First-principles data

We ran r2SCAN on Ti2MoIn in P4/mmm and found that its average Bader charge of Ti is 1.08 e, its average Bader charge of Mo is -1.26 e and its average Bader charge of In is -0.90 e.
When LaY₂Mg₃Ir₃ in Amm2 is calculated with r2SCAN, the elastic shear modulus is 38.6 GPa, the Young's modulus is 102 GPa, the negative ratio of transverse to axial strain is 0.32, the density is 8.45 g/cm^3, the bulk modulus is 92.9 GPa and the universal anisotropy index A^U is 0.32.
We ran r2SCAN+U on Li₂Fe₃SbO₈ in P6₃mc and found that its effective mass of conduction electrons within the a–b plane is 2.6 mₑ.
We ran r2SCAN+rVV10 on C15H16INO in P-1 and found that its calculated smallest direct gap is 1.88 eV and its calculated E_g (with SOC) is 1.67 eV.
We ran r2SCAN on Co₂Sb₃ in R3̄c and found that its E_f is -0.02 eV per atom.
We ran r2SCAN+rVV10 on C₁₃H₁₄F₂N₆O₂ in P1̄ and found that its N 2p orbital occupancy per atom is 3.4, its DOS-weighted average of E − E_VBM over occupied N 2p states is -4.11 eV, its F 2p orbital occupancy per atom is 5.3 and its DOS-weighted average of E − E_VBM over occupied F 2p states is -5.60 eV.
We ran r2SCAN on ScAuZn₄ in P6/mmm and found that its plasma frequency ω_p is 4.82 eV, its root-mean-square Fermi velocity is 7.77 ×10⁵ m/s, its product of electrical resistivity ρ and carrier mean free path λ is 18.4 ×10⁻¹⁶ Ω m², its minimum plasma frequency is 4.38 eV, its ω_p,max is 5.59 eV and its ρ_0λ along the best axis is 14.7 ×10⁻¹⁶ Ω m².
When ordered Cs₀.₅Na₀.₅GaCl₄ in R3̄ is calculated with r2SCAN+rVV10, the Cs 5p orbital occupancy per atom is 6.0, the DOS-weighted average of E − E_VBM over occupied Cs 5p states is -5.47 eV, the Ga 4s orbital occupancy per atom is 0.8, the DOS-weighted average of E − E_VBM over occupied Ga 4s states is -7.30 eV, the Ga 4p orbital occupancy per atom is 1.5 and the Cl 3p orbital occupancy per atom is 5.5.
We ran r2SCAN+rVV10 on Rb4PdAs2S8 in P-1 and found that its bulk modulus is 16 GPa.
We ran r2SCAN+rVV10 on Sr₂AgAu₄Sb₃ in P4̄m2 and found that its plasma frequency ω_p is 3.70 eV, its root-mean-square Fermi velocity is 6.29 ×10⁵ m/s, its product of electrical resistivity ρ and carrier mean free path λ is 26.3 ×10⁻¹⁶ Ω m², its minimum plasma frequency is 3.10 eV, its ω_p,max is 3.97 eV and its ρ_0λ along the best axis is 23.0 ×10⁻¹⁶ Ω m².
We ran r2SCAN on ScZrNi in Cm and found that its E_f is -0.29 eV per atom.
We ran r2SCAN on cesium trivanadate in P2₁/m and found that its mean Bader atomic volume of cesium is 36.0 Å3, its mean Bader atomic volume of vanadium is 6.8 Å3 and its mean Bader atomic volume of oxygen is 15.0 Å3.
We ran r2SCAN on SrCd₃(CO₃)₄ in R32 and found that its V/N is 12.4 Å³/atom.
When Sr₂Cu₂O₅ in Pbam is calculated with r2SCAN, the bulk modulus is 125 GPa.
When TiNbNi in Fddd is calculated with r2SCAN, the E_f is -0.23 eV per atom.
We ran r2SCAN on Au₂Zn₃Sn₂ in P6₃/mmc and found that its Au 5d partial density of states at the Fermi level per eV per Au atom is 0.11, its Zn 3d partial density of states at the Fermi level per eV per Zn atom is 0.006, its Sn 5s partial density of states at the Fermi level per eV per Sn atom is 0.14 and its Sn 5p partial density of states at the Fermi level per eV per Sn atom is 0.50.
When Au₄Ga₃Sb₃ in P3m1 is calculated with r2SCAN, the Au 5d partial density of states at the Fermi level per eV per Au atom is 0.11, the Ga 4s partial density of states at the Fermi level per eV per Ga atom is 0.13, the Ga 4p partial density of states at the Fermi level per eV per Ga atom is 0.24, the Sb 5s partial density of states at the Fermi level per eV per Sb atom is 0.052 and the Sb 5p partial density of states at the Fermi level per eV per Sb atom is 0.47.
We ran r2SCAN+rVV10 on (NH₄)₂PdBr₆ in Fm3̄m and found that its electron effective mass for density of states calculations is 0.83 mₑ, its effective conduction band density of states (300 K) is 1.9e+19 cm⁻³, its energy distance from the lowest conduction band to the next is 1.12 eV, its hole effective mass is 1.3 mₑ, its hole density-of-states effective mass is 5.8 mₑ and its hole effective density of states (Nv) at 300 K is 3.5e+20 cm⁻³.
When ordered PbZr₀.₈Ti₀.₂O₃ in Cm is calculated with r2SCAN, the bulk modulus is 125 GPa.
We ran r2SCAN+rVV10 shifted to the HSE06 gap on (NH₄)₂ReF₆ in P3̄m1 and found that its ordinary refractive index at 589 nm is 1.56 and its refractive index along the c axis at 589 nm is 1.55.
We ran r2SCAN on NaMgGaF₆ in P3̄1c and found that its EFG V_zz (Na) is -0.082 ×10²¹ V/m², its asymmetry parameter of the electric field gradient at Na is 0.00, its Na NQCC (absolute value) is 0.207 MHz, its highest-frequency Na NQR line is 0.104 MHz, its EFG V_zz (Mg) is 0.69 ×10²¹ V/m² and its asymmetry parameter of the electric field gradient at Mg is 0.00.
We ran r2SCAN on CsScH₂As₂O₈ in P1̄ and found that its elastic constant C24 is -14.8 GPa, its elastic constant C25 is 1.2 GPa, its elastic constant C26 is 5.8 GPa, its elastic constant C34 is -6.4 GPa, its elastic constant C35 is 4.7 GPa and its elastic constant C36 is -1.3 GPa.
When La6SiSb2Te3 in C2/m is calculated with r2SCAN+rVV10, the Te 5p partial density of states at the Fermi level per eV per Te atom is 0.061.
When CsLiOsCl₆ in P312 is calculated with r2SCAN+rVV10, the average Bader charge of Cs is 0.90 e, the average Bader charge of Li is 0.91 e, the average Bader charge of Os is 1.54 e and the average Bader charge of Cl is -0.56 e.
When Y₄RuIr₃ in P4/mmm is calculated with r2SCAN, the bulk modulus is 135 GPa.
When Mg₂AsI in R3̄m is calculated with r2SCAN, the r2SCAN-calculated gap in the absence of spin-orbit effects is 1.10 eV.
We ran r2SCAN+U on iron(III) tantalate in Pna2₁ and found that its energy above the convex hull is 16 meV/atom, its density is 7.60 g/cm^3 and its DFT+SOC formation energy is -2.573 eV per atom.
We ran r2SCAN on BeB₁₂C₂ in R3̄m and found that its elastic constant C11 is 570 GPa, its elastic constant C12 is 119 GPa, its elastic constant C13 is 44.1 GPa, its elastic constant C33 is 519 GPa, its elastic constant C44 is 121 GPa and its elastic constant C14 is 5.5 GPa.
When CaLaAuSi₃ in Fmmm is calculated with r2SCAN, the EFG V_zz (Ca) is 0.40 ×10²¹ V/m², the asymmetry parameter of the electric field gradient at Ca is 0.02, the Ca NQCC (absolute value) is 0.399 MHz, the highest-frequency Ca NQR line is 0.086 MHz, the EFG V_zz (La) is 0.73 ×10²¹ V/m² and the asymmetry parameter of the electric field gradient at La is 0.57.
We ran r2SCAN on Y₃Ni₃Si in C2/m and found that its bulk resistivity times mean free path along the axis where the product is largest is 35.4 ×10⁻¹⁶ Ω m².
We ran r2SCAN on Sr₂IrZn₆ in P3̄m1 and found that its Fermi-level density of states g(E_F) in the presence of SOC is 0.41 per eV per atom.
We ran r2SCAN on Mg3Sb in I4/mmm and found that its unscreened free-electron (Drude) plasma energy is 5.18 eV, its lowest bulk plasmon energy is 13.03 eV, its plasmonic quality factor −ε_1/ε_2 at 633 nm is 0.27, its solar energy absorption of an opaque layer is 35 %, its VLT (10 nm film) is 19 % and its width of the photon-energy range with hyperbolic dispersion is 0.00 eV.